Calculated properties

- indium(III) arsenide (space group F-43m), beryllium replacing indium at the intrinsic stacking fault on the (111) plane, charge -1: r2SCAN (VASP) (remark: not checked against measurements; uncertain by about 0.005 eV from the potential step across the fault) dopant segregation energy at the site closest to the fault plane, taken from the side of the polar fault with the lower dopant energy, negative values meaning segregation is favored 0.056 eV, dopant segregation energy at the most favorable site near the fault, taken from the side of the polar fault with the lower dopant energy, negative values meaning segregation is favored 0.031 eV
- adsorbate-free TiN(100), ordered monolayer of the amine C12H27N (R-NH2 → RNH2*, R = dodecyl), 3.2 molecules per nm², 2 per cell: rev-vdW-DF2 (remark: this kind of calculation missed its lab check; such changes were mostly too negative) work-function modification Δϕ due to the coating -1.61 eV
- amorphous indium gallium zinc oxide with an atomic ratio of In:Ga:Zn = 1:3:2, Ga atom (bonded to 5 O; to 6 O without the defect; 3.88 Å from the defect) at interstitial H (charge -1; as H on metal; nearest metals In at 1.8 Å, Zn at 2.0 Å, In at 2.8 Å, Ga at 2.9 Å and Zn at 3.2 Å): HSE06 on r2SCAN geometries (remark: such values missed their lab check; a learned potential made the glass; usually not the lowest form at this charge) nuclear quadrupole coupling constant C_Q of ⁷¹Ga 20.3 MHz
- polar o-phase (Pca21) HfO2 containing uncompensated O vacancies at a site concentration of 3.12%, (111) film at -2% biaxial strain, Hf32O62 cell, uniform polarization reversal through the tetragonal structure: LDA (remark: the same calculation in r2SCAN+rVV10 missed its lab check; real films switch at far lower fields) Ec,int from the path's maximum slope, forward direction 16.3 MV/cm, backward-switching intrinsic Ec, from the steepest gradient of the energy–polarization path 16.5 MV/cm